Calculations on an O atom (neighbours Zn at 2.01 Å (which has 3 O), Zn at 2.07 Å (4 O), Zn at 2.15 Å (4 O), In at 2.16 Å (5 O); 1.75 Å from the defect) at an O vacancy holding one H (charge +1; as H on metal; the missing O was bonded to 1 In and 3 Zn; nearest metals Zn at 1.7 Å, In at 2.1 Å, Zn at 2.2 Å, Zn at 2.5 Å and Zn at 3.1 Å) in amorphous In-Zn oxide (In:Zn = 1:3) with r2SCAN meta-GGA (remark: such values missed their lab check; a learned potential made the glass) yield a ¹⁷O quadrupolar coupling constant C_Q of 3.09 MHz and an asymmetry parameter η of the electric field gradient tensor of 0.65.

With ωB97M(2)//PBE0-D3(BJ), we obtain for the gas-phase reaction [AlMe2(OMe)]2 → 2 AlMe2(OMe) (remark: not checked against measurements) a dissociation enthalpy (T = 298 K) of 240.4 kJ mol⁻¹.

Calculations on the reaction [S]* + HfCp2Cl2 → Cl* + [S]Hf(C5H5)2Cl* (HfCp2Cl2 = dichlorobis(cyclopentadienyl)hafnium) at a full inhibitor layer of butanethiol (bound by BuSH → C4H9* + S* + ½ H2; 2.7 per nm²) on bare W(110) (1.48 nm² cell, gas at 10 Pa) with transition-state theory on rev-vdW-DF2//r2SCAN+rVV10 (remark: not checked against measurements; from a constrained structure, not a true saddle; with estimated vibrations) yield a log k (base 10, k in s⁻¹) for the surface reaction from the adsorbed state at 250 °C of 1.1.

Calculations on the loss of one H atom from adsorbed N$_2$H$_4$ to the Rh(111) surface, leaving NH$_2$NH* and H*, at a chlorine precoverage of 6.0 atoms per nm² (slab cell with a surface area of 1.01 nm²) with optB88-vdW//rev-vdW-DF2 (remark: the same calculation in rev-vdW-DF2 missed its lab check on clean surfaces' barriers; any barrier to entering the layer is left out) yield an E$_{TS}$ − E(gas-phase reactant) of -0.55 eV.

With PBE0-D3(BJ)//ωB97X-D3(BJ), we obtain for the gas-phase dissociative electron attachment e⁻ + MgH(NMe2) → MgH⁻ + NMe2 (remark: not checked against measurements) a thermochemical reaction threshold ΔE(0 K) of 1.91 eV.

Calculations on Al on Si's site next to interstitial Cu in α-quartz SiO2 [P3221] (charge +1, spin 1/2, about C1 symmetry, nucleus: O with 1 Si at 1.64 Å, 1 Al at 1.81 Å and 1 Cu at 1.86 Å, 1.86 Å from the atom with the most spin) with PBEsol on HSE06 geometries yield a ¹⁷O Fermi contact term of -23.2 MHz, a ¹⁷O anisotropic hfi parameter (A∥ − a)/2 of -18.4 MHz, a quadrupolar coupling constant χ of oxygen-17 of 4.97 MHz and a net unpaired spin inside the atomic Voronoi polyhedron of 0.107 electrons.

Calculations on O vacancy in a-InGaZnO$_4$ (site average) with DD-PBE0 + transition-state theory with r2SCAN prefactors (remark: a learned potential made the glass; not checked against measurements) yield a lg(k/s⁻¹) of lowest-barrier vacancy hopping at 100 °C in charge state +2 of 4.2, a lg(k/s⁻¹) of lowest-barrier vacancy hopping at 250 °C in charge state +2 of 6.8 and a lg(k/s⁻¹) of lowest-barrier vacancy hopping at 400 °C in charge state +2 of 8.2.

With RPBE, we obtain for HfO$_2$ [P2$_1$/c, #14] (baddeleyite lattice, a < b < c, β = 100°, stretched along [010], other σ$_{ij}$ = 0) (remark: the same calculation in r2SCAN missed its lab check) an ideal strength in tension (first peak of the true stress vs. strain curve) of 16.6 GPa.